DFT results

cubic ZrTi3Ag4In4 (P-43m, no. 215) / PET-MAD-S 1.6 (machine-learned potential) / shear modulus (Hill average): 25.74 GPa / Young's modulus (Hill average): 70.27 GPa / highest zone-centre vibration of the computed cell: 216.2 cm⁻¹ / energy of mixing from ZrAgIn and TiAgIn in the F-43m structure: 8.120 meV/atom / Poisson's ratio (Hill average): 0.365 / longitudinal speed of sound in a polycrystal: 4.089 km/s
rhombohedral LuAuTe2 (R-3m, no. 166) / PET-OMat-S (machine-learned potential) / shear modulus (Hill average): 7.96 GPa / Young's modulus (Hill average): 22.29 GPa / elastic constant C11: 39.66 GPa / elastic constant C12: 19.98 GPa / elastic constant C13: 36.68 GPa / elastic constant C33: 140.1 GPa
tetragonal Cs2SrMgBi2 (P-4m2, no. 115) / SevenNet-l3i5 (machine-learned potential) / shear modulus (Hill average): 2.88 GPa / Young's modulus (Hill average): 7.89 GPa / elastic constant C11: 17.97 GPa / elastic constant C12: 7.77 GPa / elastic constant C13: 7.02 GPa / elastic constant C33: 12.74 GPa
tetragonal Ca2Ir2GaSi (P4mm, no. 99) / PET-MAD-S 1.6 (machine-learned potential) / shear modulus (Hill average): 47.78 GPa / Young's modulus (Hill average): 112.9 GPa / elastic constant C11: 156.2 GPa / elastic constant C12: 34.21 GPa / elastic constant C13: 32.16 GPa / elastic constant C33: 65.94 GPa
tetragonal YTi2Fe3 (P4/mmm, no. 123) / PET-OMat-S (machine-learned potential) / shear modulus (Hill average): 55.51 GPa / Young's modulus (Hill average): 146.6 GPa / elastic constant C11: 254.1 GPa / elastic constant C12: 73.68 GPa / elastic constant C13: 81.59 GPa / elastic constant C33: 244.8 GPa
Ti2FeSn3 (Cmmm) / SevenNet-0 (machine-learned potential) (remark: not the ground state) / shear modulus (Hill average): 27.71 GPa / Young's modulus (Hill average): 75.43 GPa / Poisson's ratio (Hill average): 0.361 / longitudinal speed of sound in a polycrystal: 4.358 km/s / transverse speed of sound in a polycrystal: 2.031 km/s / elastic Debye temperature: 247.1 K
TiTa2WN4 (P3m1) / PET-OMAD-S (machine-learned potential) / shear modulus (Hill average): 194.1 GPa / Young's modulus (Hill average): 481.3 GPa / elastic constant C11: 561.1 GPa / elastic constant C12: 167.0 GPa / elastic constant C13: 166.3 GPa / elastic constant C33: 660.3 GPa
hexagonal AgPdGa (P-6m2, no. 187) / PET-OMat-S (machine-learned potential) / shear modulus (Hill average): 34.65 GPa / Young's modulus (Hill average): 94.04 GPa / elastic constant C11: 181.6 GPa / elastic constant C12: 113.9 GPa / elastic constant C13: 79.50 GPa / elastic constant C33: 119.9 GPa
rhombohedral AlLaAg2 (R-3m, no. 166) / PET-OMAD-S (machine-learned potential) / shear modulus (Hill average): 24.89 GPa / Young's modulus (Hill average): 66.28 GPa / elastic constant C11: 118.1 GPa / elastic constant C12: 58.22 GPa / elastic constant C13: 41.31 GPa / elastic constant C33: 85.55 GPa
Fe6ZnGe (P4/mmm) / PET-OMat-S (machine-learned potential) / shear modulus (Hill average): 55.62 GPa / Young's modulus (Hill average): 147.1 GPa / elastic constant C11: 164.7 GPa / elastic constant C12: 122.5 GPa / elastic constant C13: 124.6 GPa / elastic constant C33: 165.9 GPa
HfTiSe3S (C2) / rVV10 / shear modulus (Hill average): 22.36 GPa / Young's modulus (Hill average): 55.68 GPa / highest zone-centre vibration of the computed cell: 305.8 cm⁻¹ / energy of mixing from HfTiS4 and HfTiSe4 in the C2/c structure: 3.877 meV/atom / Poisson's ratio (Hill average): 0.245
rhombohedral Cd2HgZnSe4 (R3m, no. 160) / PET-MAD-S 1.6 (machine-learned potential) / shear modulus (Hill average): 16.92 GPa / Young's modulus (Hill average): 45.62 GPa / elastic constant C11: 74.41 GPa / elastic constant C12: 37.38 GPa / elastic constant C13: 34.25 GPa / elastic constant C33: 89.72 GPa
MgZn4S2Se3 (R3m) / MACE-MPA-0 (machine-learned potential) / shear modulus (Hill average): 25.13 GPa / Young's modulus (Hill average): 65.99 GPa / elastic constant C11: 99.68 GPa / elastic constant C12: 42.23 GPa / elastic constant C13: 34.21 GPa / elastic constant C33: 108.1 GPa
orthorhombic CdHg2ZnTe4 (Pmm2, no. 25) / PBEsol / shear modulus (Hill average): 15.51 GPa / Young's modulus (Hill average): 41.54 GPa / Poisson's ratio (Hill average): 0.339 / longitudinal speed of sound in a polycrystal: 3.035 km/s / transverse speed of sound in a polycrystal: 1.497 km/s / elastic Debye temperature: 156.5 K
hexagonal LaTeCl (P6_3mc, no. 186) / PET-OMAD-S+D3(BJ) (machine-learned potential) / shear modulus (Hill average): 28.58 GPa / Young's modulus (Hill average): 72.22 GPa / elastic constant C11: 78.83 GPa / elastic constant C12: 18.55 GPa / elastic constant C13: 46.43 GPa / elastic constant C33: 97.66 GPa
BeZnS2 (Pmn21) / PBEsol / shear modulus (Hill average): 47.09 GPa / Young's modulus (Hill average): 119.7 GPa / energy relative to the P-4m2 structure: -7.13 meV/atom / Poisson's ratio (Hill average): 0.271 / longitudinal speed of sound in a polycrystal: 6.556 km/s
monoclinic Cd6SSe2Te3 (Pm, no. 6) / PBEsol / shear modulus (Hill average): 14.87 GPa / Young's modulus (Hill average): 40.34 GPa / Poisson's ratio (Hill average): 0.357 / longitudinal speed of sound in a polycrystal: 3.425 km/s / transverse speed of sound in a polycrystal: 1.617 km/s
orthorhombic Hf2CSi (Pmn2_1, no. 31) / PET-OMat-S (machine-learned potential) / shear modulus (Hill average): 73.67 GPa / Young's modulus (Hill average): 185.7 GPa / Poisson's ratio (Hill average): 0.260 / longitudinal speed of sound in a polycrystal: 4.725 km/s / transverse speed of sound in a polycrystal: 2.690 km/s / elastic Debye temperature: 351.9 K
sulvanite-type Cu3VTe4 / PET-OMAD-S (machine-learned potential) / shear modulus (Hill average): 14.19 GPa / Young's modulus (Hill average): 36.67 GPa / elastic constant C11: 48.01 GPa / elastic constant C12: 20.03 GPa / elastic constant C44: 14.33 GPa / Poisson's ratio (Hill average): 0.292
BaPdIn (P-6m2) / PET-MAD-S 1.6 (machine-learned potential) / shear modulus (Hill average): 9.68 GPa / Young's modulus (Hill average): 27.15 GPa / elastic constant C11: 73.98 GPa / elastic constant C12: 66.97 GPa / elastic constant C13: 30.38 GPa / elastic constant C33: 48.07 GPa
tetragonal Sr3CaZn2 (P4/mmm, no. 123) / SevenNet-0 (machine-learned potential) / shear modulus (Hill average): 9.01 GPa / Young's modulus (Hill average): 23.21 GPa / elastic constant C11: 33.98 GPa / elastic constant C12: 10.54 GPa / elastic constant C13: 13.58 GPa / elastic constant C33: 22.90 GPa
tetragonal Na2CaMgAs2 (P-4m2, no. 115) / PBEsol / shear modulus (Hill average): 12.67 GPa / Young's modulus (Hill average): 33.23 GPa / elastic constant C11: 57.97 GPa / elastic constant C12: 7.62 GPa / elastic constant C13: 19.12 GPa
CuSb2 (Pnnm) / PET-OMAD-S (machine-learned potential) / shear modulus (Hill average): 20.82 GPa / Young's modulus (Hill average): 57.36 GPa / Poisson's ratio (Hill average): 0.377 / longitudinal speed of sound in a polycrystal: 3.730 km/s / transverse speed of sound in a polycrystal: 1.656 km/s / elastic Debye temperature: 197.4 K
orthorhombic Hg3ZnSe2Te2 (Pmm2, no. 25) / PBEsol / shear modulus (Hill average): 15.76 GPa / Young's modulus (Hill average): 42.63 GPa / Poisson's ratio (Hill average): 0.352 / longitudinal speed of sound in a polycrystal: 3.034 km/s / transverse speed of sound in a polycrystal: 1.448 km/s / elastic Debye temperature: 156.3 K
rhombohedral ZnSb2Te (R3m, no. 160) / PBEsol+D3 / shear modulus (Hill average): 19.32 GPa / Young's modulus (Hill average): 51.28 GPa / elastic constant C11: 75.48 GPa / elastic constant C12: 37.95 GPa / elastic constant C13: 33.78 GPa / elastic constant C33: 83.28 GPa
trigonal Cu2AuSn2 (P3m1, no. 156) / PET-OMat-S (machine-learned potential) / shear modulus (Hill average): 7.77 GPa / Young's modulus (Hill average): 22.61 GPa / elastic constant C11: 92.49 GPa / elastic constant C12: 88.74 GPa / elastic constant C13: 58.50 GPa / elastic constant C33: 144.9 GPa
tetragonal Pb6CdTe7 (I4/mmm, no. 139) / MACE-MPA-0 (machine-learned potential) / shear modulus (Hill average): 19.53 GPa / Young's modulus (Hill average): 50.04 GPa / elastic constant C11: 61.55 GPa / elastic constant C12: 35.40 GPa / elastic constant C13: 15.70 GPa / elastic constant C33: 86.80 GPa
tetragonal LiAgSO4 (I-4, no. 82) / PBEsol+D3 / shear modulus (Hill average): 3.57 GPa / Young's modulus (Hill average): 10.46 GPa / elastic constant C11: 59.87 GPa / elastic constant C12: 42.00 GPa / elastic constant C13: 47.75 GPa
tetragonal MgY2Ag (P4/mmm, no. 123) / MACE-MPA-0 (machine-learned potential) / shear modulus (Hill average): 26.03 GPa / Young's modulus (Hill average): 66.54 GPa / elastic constant C11: 77.31 GPa / elastic constant C12: 42.06 GPa / elastic constant C13: 39.30 GPa / elastic constant C33: 59.38 GPa
cubic Zr3InN (Pm-3m, no. 221) / MACE-MPA-0 (machine-learned potential) / shear modulus (Hill average): 70.03 GPa / Young's modulus (Hill average): 179.7 GPa / elastic constant C11: 228.8 GPa / elastic constant C12: 92.72 GPa / elastic constant C44: 71.38 GPa / Poisson's ratio (Hill average): 0.283
orthorhombic Al4PAs2Sb (Pmm2, no. 25) / PET-MAD-S 1.6 (machine-learned potential) / shear modulus (Hill average): 37.73 GPa / Young's modulus (Hill average): 94.70 GPa / Poisson's ratio (Hill average): 0.255 / Vickers hardness (empirical estimate): 5.697 GPa / longitudinal speed of sound in a polycrystal: 5.659 km/s / transverse speed of sound in a polycrystal: 3.245 km/s
tetragonal RbCdAs (P4/nmm, no. 129) / PET-MAD-S 1.6 (machine-learned potential) / shear modulus (Hill average): 15.42 GPa / Young's modulus (Hill average): 38.42 GPa / elastic constant C11: 57.18 GPa / elastic constant C12: 11.65 GPa / elastic constant C13: 14.34 GPa / elastic constant C33: 35.58 GPa